DFT results

| Compound | Symmetry | Method | Result |
|---|---|---|---|
| CsLiPbF6 | P312 | r2SCAN | avg. Bader charge (Cs) 0.95 e; avg. Bader charge (Li) 0.92 e; avg. Bader charge (Pb) 2.48 e; avg. Bader charge (F) -0.73 e |
| Sc2NiCu6 | C2/m | r2SCAN | avg. Bader charge (Sc) 1.51 e; avg. Bader charge (Ni) -0.68 e; avg. Bader charge (Cu) -0.39 e |
| LaZrAsO | P4/nmm | r2SCAN | avg. Bader charge (La) 2.00 e; avg. Bader charge (Zr) 1.09 e; avg. Bader charge (As) -1.72 e; avg. Bader charge (O) -1.36 e |
| MnCo2 | Cmmm | r2SCAN | avg. Bader charge (Mn) 0.45 e; avg. Bader charge (Co) -0.23 e |
| Ni$_{4}$Sr$_{3}$Zn$_{4}$ | I$\bar{4}$3m, No. 217 | r2SCAN | avg. Bader charge (Sr) 1.29 e; avg. Bader charge (Ni) -0.55 e; avg. Bader charge (Zn) -0.42 e |
| BaHgO$_{2}$ | R$\bar{3}$m, No. 166 | r2SCAN | avg. Bader charge (Ba) 1.60 e; avg. Bader charge (Hg) 0.75 e; avg. Bader charge (O) -1.18 e |
| Ta2Nb3B6 | Cmmm | r2SCAN | avg. Bader charge (Ta) 1.14 e; avg. Bader charge (Nb) 1.21 e; avg. Bader charge (B) -0.99 e |
| orthorhombic CaAgScTe3 | Cmcm | r²SCAN+rVV10 | avg. Bader charge (Ag) -0.05 e; avg. Bader charge (Ca) 1.49 e; avg. Bader charge (Sc) 1.70 e; avg. Bader charge (Te) -1.05 e |
| Mn$_{3}$O$_{10}$Se$_{3}$ | C2/m, No. 12 | r²SCAN+U | avg. Bader charge (Mn) 1.78 e; avg. Bader charge (Se) 2.10 e; avg. Bader charge (O) -1.16 e |
| AuCaLaTe$_{3}$ | P2$_{1}$/m, No. 11 | r²SCAN+rVV10 | avg. Bader charge (Ca) 1.49 e; avg. Bader charge (La) 1.72 e; avg. Bader charge (Au) -0.37 e; avg. Bader charge (Te) -0.94 e |
| BiCdSe2Br | C2/m | r²SCAN+rVV10 | avg. Bader charge (Bi) 1.18 e; avg. Bader charge (Cd) 0.95 e; avg. Bader charge (Se) -0.76 e; avg. Bader charge (Br) -0.62 e |
| ClF$_{2}$Li$_{3}$ | Immm, No. 71 | r2SCAN | avg. Bader charge (Li) 0.91 e; avg. Bader charge (Cl) -0.89 e; avg. Bader charge (F) -0.92 e |
| CuPdSb$_{4}$ | P2$_{1}$/c, No. 14 | r2SCAN | avg. Bader charge (Pd) -0.55 e; avg. Bader charge (Cu) -0.13 e; avg. Bader charge (Sb) 0.17 e |
| AuTi2S4 | Fd-3m | r2SCAN | avg. Bader charge (Au) 0.29 e; avg. Bader charge (Ti) 1.80 e; avg. Bader charge (S) -0.97 e |
| B$_{3}$Nb$_{2}$Ni | Fmmm, No. 69 | r2SCAN | avg. Bader charge (Nb) 1.52 e; avg. Bader charge (Ni) -0.86 e; avg. Bader charge (B) -0.72 e |
| Rh$_{5}$V$_{3}$ | Amm2, No. 38 | r2SCAN | avg. Bader charge (V) 1.11 e; avg. Bader charge (Rh) -0.67 e |
| As$_{2}$PS$_{3}$Y$_{6}$ | C2/m, No. 12 | r2SCAN | avg. Bader charge (Y) 1.79 e; avg. Bader charge (As) -1.93 e; avg. Bader charge (P) -2.05 e; avg. Bader charge (S) -1.61 e |
| Ag$_{3}$Cl$_{7}$Mo | Cm, No. 8 | r²SCAN+U+rVV10 | avg. Bader charge (Ag) 0.64 e; avg. Bader charge (Mo) 1.93 e; avg. Bader charge (Cl) -0.55 e |
| K$_{6}$O$_{5}$Pb | I4mm, No. 107 | r2SCAN | avg. Bader charge (K) 0.80 e; avg. Bader charge (Pb) 1.86 e; avg. Bader charge (O) -1.33 e |
| PtRh$_{2}$ | Pnma, No. 62 | r2SCAN | avg. Bader charge (Rh) 0.13 e; avg. Bader charge (Pt) -0.25 e |
| La$_{3}$Ni$_{2}$Pt$_{13}$ | P6/mmm, No. 191 | r2SCAN | avg. Bader charge (La) 1.78 e; avg. Bader charge (Ni) 0.16 e; avg. Bader charge (Pt) -0.43 e |
| PtSe$_{3}$Te$_{4}$Y$_{8}$ | R$\bar{3}$m, No. 166 | r²SCAN+rVV10 | avg. Bader charge (Y) 1.71 e; avg. Bader charge (Pt) -2.87 e; avg. Bader charge (Te) -1.47 e; avg. Bader charge (Se) -1.63 e |
| Ni$_{3}$P$_{2}$Zr | C2/m, No. 12 | r2SCAN | avg. Bader charge (Zr) 1.74 e; avg. Bader charge (Ni) -0.03 e; avg. Bader charge (P) -0.83 e |
| CaPt$_{5}$Si$_{2}$ | Immm, No. 71 | r2SCAN | avg. Bader charge (Ca) 1.47 e; avg. Bader charge (Pt) -0.87 e; avg. Bader charge (Si) 1.45 e |